Mg2HfZrRh2Ga2 (P-4m2), P-4m2 order with 67% unlike pairs by PET-MAD-S 1.6 (machine-learned potential) => energy difference ΔE with respect to the P-4m2 arrangement having 100% dissimilar-atom pairs 41.83 meV/atom